Crystal; Symmetry; System; Method; Remark; Result
Al3B5N8; Imm2, orthorhombic; at 1.5 GPa; vdW-DF-C09; doubtful; directionally averaged hole effective mass (harmonic mean) 1.147 mₑ
In3GaSe4; P3m1; -1% biaxial strain in the (10-10) plane; PBE+D3(BJ); doubtful: the gap is so narrow that the bands may be inverted; directionally averaged hole effective mass (harmonic mean) 0.087 mₑ
Cd3ZnS4; Cm; +1.2% uniaxial strain along [100]; r²SCAN; -; "directionally averaged hole effective mass (harmonic mean) 0.430 mₑ; strain energy 0.558 meV per atom; σ_uniaxial (tensile > 0) 0.698 GPa"
Pb2TiSnO6; Pmm2, orthorhombic; -; r²SCAN; -; directionally averaged hole effective mass (harmonic mean) 0.638 mₑ